DFT results

1. scandium aluminate perovskite(100) surface [Pnma, no. 62], 10.4 Å thick film: HISS (remark: doubtful: it includes the strain energy of another functional's geometry) surface formation energy 1.84 J m-2
2. CuRh$_{3}$(11-20) surface [P-6m2, no. 187], 4.0 Å thick film: r²SCAN+SOC (remark: doubtful: it includes the strain energy of another functional's geometry) surface formation energy 2.32 J m-2
3. CuNi$_{6}$Fe$_{5}$(010) surface [Cmmm, no. 65], 5.3 Å thick film: GGA-PBEsol surface formation energy 2.79 J m-2
4. GaB2As2Sb [Imm2], (100) surface, 5.3 Å film: HSE (remark: doubtful: it includes the strain energy of another functional's geometry) surface formation energy 0.81 J m-2
5. TaTi$_{2}$Ge$_{6}$(001) surface [C222, no. 21], 6.7 Å thick film: HSE (remark: doubtful: it includes the strain energy of another functional's geometry) surface formation energy 1.80 J m-2
6. KTlSe2 [I4/mcm], (100) surface, 12.0 Å film: HSE surface formation energy 0.17 J m-2
7. TlCuTiTe3 [P21/m], (010) surface, 3.9 Å film: GGA-PBEsol surface formation energy 0.30 J m-2
8. LaYAuZn [P4mm], (110) surface, 5.1 Å film: GGA-PBEsol surface formation energy 1.04 J m-2
9. Zr2Ti3Ge4 [P21/c], (010) surface, 10.3 Å film: HSEsol (remark: doubtful: it includes the strain energy of another functional's geometry) surface formation energy 2.40 J m-2
10. PdRhIr(0001) surface [P-3m1, no. 164], 13.3 Å thick film: r²SCAN surface formation energy 1.46 J m-2
11. Sr5MgIn4 [P4/mmm], (110) surface, 11.4 Å film: r²SCAN+D4 surface formation energy 0.60 J m-2
12. CoRuZrSc(110) surface [P4mm, no. 99], 9.0 Å thick film: mBEEF (remark: doubtful: it includes the strain energy of another functional's geometry) surface formation energy 2.05 J m-2
13. AlGa$_{4}$N$_{2}$P$_{3}$(11-20) surface [R3m, no. 160], 5.4 Å thick film: HSE (remark: doubtful: it includes the strain energy of another functional's geometry) surface formation energy 0.71 J m-2
14. Rh3Ni2CuAl6 [C2/m], (001) surface, 18.7 Å film: GGA-PBEsol surface formation energy 1.75 J m-2
15. Sn$_{2}$Sc$_{6}$N(111) surface [Fm-3m, no. 225], 15.4 Å thick film: HSE (remark: doubtful: it includes the strain energy of another functional's geometry) surface formation energy 1.11 J m-2
16. Ni$_{2}$FeMn(11-20) surface [R3m, no. 160], 4.9 Å thick film: GGA-PBEsol (remark: doubtful) surface formation energy 2.83 J m-2
17. CuNaBrI(11-20) surface [P3m1, no. 156], 6.5 Å thick film: AM05 surface formation energy 0.04 J m-2
18. Rh3NiB2 [C2/m], (100) surface, 5.5 Å film: r²SCAN surface formation energy 2.42 J m-2
19. Al$_{3}$PAs$_{2}$(10-10) surface [P6$_{3}$mc, no. 186], 3.4 Å thick film: vdW-DF-cx (remark: doubtful: it includes the strain energy of another functional's geometry) surface formation energy 0.75 J m-2
20. In$_{2}$Pt$_{4}$YCa(11-20) surface [P-6m2, no. 187], 4.5 Å thick film: HSE (remark: doubtful: it includes the strain energy of another functional's geometry) surface formation energy 1.14 J m-2
21. RhAsS [Pmn21], (010) surface, 9.4 Å film: r²SCAN+SOC surface formation energy 1.90 J m-2
22. Ni$_{8}$W(001) surface [I4/mmm, no. 139], 7.1 Å thick film: WC (remark: doubtful: it includes the strain energy of another functional's geometry) surface formation energy 3.24 J m-2
23. CoRaN$_{3}$(010) surface [C2/m, no. 12], 4.5 Å thick film: r²SCAN surface formation energy 0.42 J m-2
24. Ga$_{2}$PdPtCa(100) surface [P4/nmm, no. 129], 8.2 Å thick film: r²SCAN+SOC surface formation energy 1.13 J m-2
25. PdNi2 [Immm], (100) surface, 5.2 Å film: MEAM (force field) surface formation energy 1.82 J m-2
26. La$_{3}$GeS$_{2}$(11-20) surface [P-3m1, no. 164], 4.2 Å thick film: r²SCAN+SOC (remark: doubtful: it includes the strain energy of another functional's geometry) surface formation energy 1.01 J m-2
27. PdCsO$_{6}$I(11-20) surface [P312, no. 149], 10.3 Å thick film: GGA-PBEsol surface formation energy 1.01 J m-2
28. ordered In$_{0.5}$Ga$_{0.25}$Al$_{0.25}$Te(100) surface [C2, no. 5], 7.0 Å thick film: r²SCAN+rVV10+SOC (remark: doubtful: it includes the strain energy of another functional's geometry) surface formation energy 0.40 J m-2
29. cesium hexachlorocerate(IV) [P-3m1, no. 164], (0001) surface plane, 18.0 Å thick film: N12-SX (remark: doubtful: it includes the strain energy of another functional's geometry) surface formation energy 0.05 J m-2
30. Heusler InCu$_{2}$Ce(110) surface, 9.4 Å thick film: GGA-PBEsol surface formation energy 1.33 J m-2
31. V2Pd3 [Cmcm], (001) surface, 8.7 Å film: GGA-PBEsol surface formation energy 1.95 J m-2
32. AgMgCl$_{3}$(11-20) surface [R-3, no. 148], 6.5 Å thick film: PET-MAD-S 1.6 (machine-learned potential) surface formation energy 0.24 J m-2